Calculated properties

formula, symmetry, system, functional, remark, result
NiAl, Pm-3m, "free-standing 0.47 nm diameter [110] nanowire, 6 atoms per repeat, as Al3Ni3", DFT-r2SCAN, "not checked against measurements; magnetic here, unlike the bulk, perhaps spuriously", "formation energy per atom relative to the parent bulk crystal at 0 K 1.604 eV/atom; energy relative to bulk, normalised to the nominal surface area (T = 0 K) 2.58 J/m2"
Ga1 Sb1, -, molybdenum substitutional on gallium (Mo_Ga), DD-RSH-CAM, "an unsure finite-size correction; spin-orbit coupling matters here, and is left out; less sure for a partly filled d or f shell", trap level Et − Ev (1+/0) 0.23 eV; trap depth Ec − Et (1+/0) 0.78 eV; trap level Et − Ev (0/1-) 0.68 eV; trap depth Ec − Et (0/1-) 0.34 eV
CCCO adsorbed on Ru(10-15), -, -, r2SCAN+rVV10//rev-vdW-DF2, the same calculation in rev-vdW-DF2 missed its lab check, "reaction energy to form it from the gases CH₄, H₂O and H₂ 3.98 eV"
Nb3 Si2, P4/mbm, r²SCAN geometry, PBEsol + Boltzmann transport with a constant mean free path, the same calculation in r2SCAN missed its lab check, "ordinary RH at 295 K (H ∥ a, low-field limit, negative if electron-like) -1.60 ×10⁻¹⁰ m³/C; low-field ordinary Hall coefficient RH at 295 K for B ∥ c -3.18 ×10⁻¹⁰ m³/C; direction-averaged ordinary low-field Hall coefficient RH at 295 K (negative for electrons) -2.12 ×10⁻¹⁰ m³/C"
zinc-blende GeSi, F4̄3m, gallium substitutional on silicon (Ga_Si), DD-RSH-CAM, -, "shortest Ga–Ge bond length, q = 0 2.42 angstrom; Δr(Ga) from the lattice site, q = 0 0.01 angstrom; shortest Ga–Ge bond length, q = -1 2.42 angstrom; Δr(Ga) from the lattice site, q = -1 0.01 angstrom"
α-quartz SiO₂, P3₂21, "hydrogen–germanium complex (Hᵢ–Ge_Si), q = +1", DFT-r2SCAN, -, "⟨q_Bader⟩ over 2 Si atoms at 3.8 Å from the defect centre 3.25 e; Q_Si (Bader, single atom at r = 3.9 Å from the defect centre) 3.25 e"
Si, -, "manganese substitutional (Mn_Si), charge 0, spin 3/2, about C3v symmetry, nucleus: Si with 4 Si at 2.34 to 2.36 Å, 5.92 Å from the atom with the most spin, mean of 3 alike", PBEsol on HSE06 geometries, may be spin-contaminated; the isotropic part lacks core polarization, isotropic part of the ²⁹Si hyperfine tensor -4.95 MHz; b(²⁹Si) (A∥ = a + 2b) -0.64 MHz
bare molybdenum(110), -, "reaction Mo(C6H6)2 → C12H11Mo* + H* (by C-H scission) at a full inhibitor layer of acetic acid (bound by AcOH → C2H3O* + O* + ½ H2; 3.9 per nm²), less one molecule per cell,, 1.54 nm² supercell, gas pressure 10 Pa", transition-state theory on rev-vdW-DF2//r2SCAN+rVV10, "not checked against measurements; a spectator ligand has slipped on or left its metal; an unconfirmed saddle; the inhibitors move aside, over an unknown barrier; with estimated vibrations", log10 of the backward rate constant (s⁻¹) at 250 °C 7.7
gaseous GeH, -, name: germylidyne radical, ωB97X-D3(BJ), -, ZPE 0.121 eV; ω_harm 1946 cm⁻¹
3C-SiC, F-43m, "interstitial Ag, in the lowest form on its migration path", DFT-PBEsol, a rival form or path lies close; not checked against measurements, "relaxation volume at charge +1, Fermi level at the top of the valence band 19.6 Å³; relaxation volume for q = +1, EF at the CBM 18.9 Å³"
β-Ga₂O₃, C2/m, "nitrogen interstitial (Nᵢ), μ_tot(q = +1) = 2 μB, μ_tot(q = 0) = 1 μB, q = +1 in a metastable atomic configuration", DD-r2SCAN, "such barriers missed their lab check, and real ones can be far lower", "classical barrier for electron capture at charge state +1 (configuration-coordinate diagram) 0.17 eV; Marcus electron-capture barrier, q = +1 0.22 eV"
the fcc Cu(111) / 7.5 H atoms per nm² / fcc Cu(111) junction, -, "listed from the bottom up, close-packed rows parallel, the two leads aligned", DFT-r2SCAN, an idealized interface, mean Bader charge of the interlayer's H atoms -0.28 e; minimum H-Cu distance 1.82 angstrom
clean (111) surface of iridium, -, "intact adsorbed H2O2, coverage = 0.98/nm2", r2SCAN on r2SCAN+rVV10 geometries, "at best metastable, as a reacted form is lower", surface work function in the presence of the adsorbate 5.47 eV
the gas-phase dissociative electron attachment e⁻ + HF → F + H⁻, -, -, B2GP-PLYP-D3(BJ)//ωB97X-D3(BJ), not checked against measurements, thermochemical onset at 0 K 5.17 eV
amorphous-phase HfSiO₄, -, "reaction Si-O + H2O → Si-OH + H-O of one molecule with one Si-O bond, at one 1.59 Å bond picked for a low transition state, with the attacked Si bonded to 4 O, and the leaving O to 1 Si and 1 Hf at an angle of 117° to the bond, at the transition state", r2SCAN+rVV10, a learned potential made the glass; other bonds change too; the attacked bond doesn't fully break, partial-Hessian imaginary frequency (remaining host atoms fixed) 53 cm⁻¹; Si–O distance for the scissile bond (attacked to departing atom) 1.68 angstrom; separation between the Si under attack and the incoming molecule's O 2.17 angstrom; separation between the incoming molecule's O and the transferred H 1.96 angstrom; distance of the transferred hydrogen atom from the leaving oxygen atom 0.97 angstrom
α-SnO, -, lithium interstitial (Liᵢ), DFT-HSE06, a lower state may be missing; this method missed its lab check, most positive thermodynamically stable charge state 1 e; lowest stable charge state 0.00 e
C, Fd3̄m, "perfect 0° (screw) dislocation, Burgers vector 1/2⟨110⟩, line along ⟨110⟩, core structure: glide set, reconstructed with a double period, dipole array with cores 12 Å apart", DFT-r2SCAN, the same calculation in HSE06 missed its lab check, "HOMO position above bulk Ev, bulk bandgap 4.38 eV 0.08 eV; lowest empty electronic level referenced to the bulk Ev (Eg,bulk = 4.38 eV) 3.56 eV"
aqueous-phase rupture of the Si–O linkage by H2O in gallium silicate modeled as the cluster Si(OH)₃-OGa(OH)₂(H₂O), -, "pure water, 3 explicit water molecules added, via the associative pathway", ωB97M-V/C-PCM//B3LYP-D4, "this method missed its lab check; includes the metal's uptake of water; the metal may hold too few waters; forms with a further bridge, which can be much lower, were left out", "product-complex free energy at 25 °C, referenced to the free reactants 6.1 kJ/mol"
Gd-doped tetragonal (P42/nmc) Hf₀.₅Zr₀.₅O₂ with Gd on 12.5% of cation sites and compensating vacancies on 3.12% of O sites, -, "in-plane cell vectors of the polar phase's (111) plane scaled by 0% biaxial strain, own orientation of lowest energy, one special quasi-random Hf₁₄Zr₁₄Gd₄O₆₂ cell", r2SCAN+rVV10, "the tetragonal cell is distorted, and is tetragonal only on average; nearer to cubic than to tetragonal", mean atomic charge of Gd from Bader analysis 2.22 e; mean atomic charge of Hf from Bader analysis 2.73 e; mean atomic charge of Zr from Bader analysis 2.69 e; mean atomic charge of O from Bader analysis -1.37 e
P21/c Hf₀.₅Zr₀.₅O₂ with 6.25% of the cations replaced by C, -, "cell and ions relaxed to zero stress, single Hf₁₅Zr₁₅C₂O₆₄ SQS cell", DFT-r2SCAN, not checked against measurements, energy above the polar orthorhombic phase (Pca2_1) -58.8 meV per formula unit
short-circuited capacitor of tetragonal P4mm PbTiO₃(001) with Ru-terminated RuAl(001) electrodes, -, "17 cation layers, PbO-terminated, CsCl-type RuAl strained to match the film, abrupt interfaces, single domain, layers numbered from the interface the polarization points away from", r2SCAN+rVV10, not checked against measurements; the electrode is strained by up to 8.0%, electronic density of states D(EF) in cation layer 1 0.047 per eV per cation; electronic density of states D(EF) in cation layer 2 0.031 per eV per cation; electronic density of states D(EF) in cation layer 3 0.0022 per eV per cation; electronic density of states D(EF) in cation layer 4 0.00067 per eV per cation; electronic density of states D(EF) in cation layer 5 4.1e-05 per eV per cation; electronic density of states D(EF) in cation layer 6 1.5e-05 per eV per cation
gas-phase dissociative ionization e⁻ + cyclohexanone → C6H9O (SMILES O=C1[CH]CCCC1) + H⁺ + 2 e⁻, -, -, PBE0-D3(BJ)//ωB97X-D3(BJ), -, thermochemical onset at 0 K 17.30 eV
gas-phase dissociative electron attachment e⁻ + iPr-amd → (CH3)2CHNC(CH3)NC(CH3)2⁻ + H, -, "parent molecule: the neutral radical of the N,N'-diisopropylacetamidinato ligand", PBE0-D3(BJ)//ωB97X-D3(BJ), not checked against measurements, thermochemical onset at 0 K 1.56 eV
atomic Cl adsorbate on the Pd(100) slab, -, "most favorable site, 1.6 Cl atoms nm⁻²", RPBE on rescaled rev-vdW-DF2 geometries, the same calculation in rev-vdW-DF2 missed its lab check on pure metals, "adsorption energy (Cl taken from gaseous HCl minus ½ H2, negative if exothermic) -0.68 eV"
"clean, distorted cubic TaN(100) surface", -, "surface Ta atom (bonded to 5 N, and to O of the adsorbate; 0.7 Å below the adsorbate-free surface's top heavy atom; one of 2 alike) beside intact adsorbed hexafluoroacetylacetone (enol), coverage = 0.65/nm2", RPBE ΔSCF on r2SCAN+rVV10 geometries, "its lab check passed, but had no case like this; the thin slab distorts; the surface is metastable, as it has a lower form; the slab is probably too thin, so it may be 0.4 eV off", ΔBE(Ta 4f7/2) vs. the substrate peak 0.01 eV
interstitial hydrogen in amorphous InGaZnO₄ quenched at 3 K/ps, -, avg. over sites, DD-PBE0, "a learned potential made the glass; not checked against measurements; leaves out levels buried in the valence band, so may be too shallow; some of its traps are shallow in r2SCAN, and may ionise in a larger cell", "filled Kohn-Sham defect level relative to the conduction band minimum (charge -1, as a hydroxyl beside two trapped electrons) -1.70 eV"
AlN(0001) surface with three quarters of its outermost Al atoms capped by OH and the remainder by H₂O, -, "etch step *Al + *OH + HBr(g) → *Al-Br + H2O(g) (HBr turning OH into H2O), simulation box with 1.00 nm² in-plane area", HSE06-D3(BJ)//r2SCAN+rVV10, "not checked against measurements; other bonds change too; the polar slab has an unscreened field; the surface is metastable, as it has a lower form", reaction energy from separated reactants to separated products -0.47 eV; reaction energy from separated reactants to adsorbed products -0.68 eV; desorption energy of the gas-phase product 0.21 eV
antipolar orthorhombic (Pbca) HfO2 with Ti on 6.25% of the cation sites, -, "clamped to the polar phase's (001) plane at -3% biaxial strain, in its own lowest orientation, one quasi-random Hf30Ti2O64 cell", DFT (LDA), not checked against measurements, smallest of the three pseudocubic lattice parameters 4.809 angstrom; second-longest pseudocubic lattice parameter 5.015 angstrom; longest pseudocubic lattice parameter 5.202 angstrom
"Ba-doped m-HfO₂ (P21/c), 3.12 cat% Ba, with 1.56% compensating O vacancies", -, "in-plane cell vectors of the polar phase's (111) plane scaled by +2% biaxial strain, own orientation of lowest energy, one special quasi-random Hf₃₁BaO₆₃ cell", r2SCAN+rVV10, -, mean Born charge of barium 2.90 e; mean Born charge of hafnium 5.14 e; mean Born charge of oxygen -2.58 e
amorphous oxide with a metal composition of In:Ga:Zn = 1:1:4, -, "Ga atom (neighbours O at 1.81, 1.83 and 1.85 Å; nearest metal Zn at 2.80 Å; 1.88 Å from the defect) with the most spin in its sphere at an O vacancy (charge +1; the missing O was bonded to 1 Ga and 2 Zn; nearest metals Zn at 1.8 Å, Ga at 1.9 Å, Zn at 2.3 Å, Zn at 3.5 Å and Zn at 3.6 Å)", HSE06 on r2SCAN geometries, a learned potential made the glass; this form is never the stable one in HSE06, site-projected s spin magnetisation (PAW sphere) 0.054 electrons; p-electron spin moment of the atom within its PAW sphere 0.088 electrons; d-projected spin population within the atomic PAW sphere 0.013 electrons
"Si₃N₄ (amorphous, surface NH₂: 4.3 nm⁻², surface NH: 4.3 nm⁻²)", -, "etch step (*N)3Si(NH2) + H2O(g) → (*N)2Si(NH2)(OH) + *NH (H2O breaking the Si-N back bond), Si center with Si-N distances of 1.72, 1.75, 1.77 and 1.77 Å before reaction, 1.77 Å bond cleaved, 1.16 nm² simulation cell", HSE06-D3(BJ)//r2SCAN+rVV10, "r2SCAN+rVV10 missed its lab check on barriers; a lower path may exist; its edge-sharing tetrahedra may be unusually reactive; one patch of a glass that a learned potential made; one site of one small amorphous model; the surface is metastable, as it has a lower form", barrier height ΔE‡ above the adsorbed pre-reaction complex 2.44 eV; saddle-point energy relative to the separated-reactant asymptote 1.76 eV; backward barrier 0.81 eV
periodic (001) heterostructure of alternating B1-phase SrO and BaO layers, -, "period: 2 + 1 cation planes, stress: zero, space group: I4/mmm", DFT (LDA), not checked against measurements, calculated band gap 1.9 eV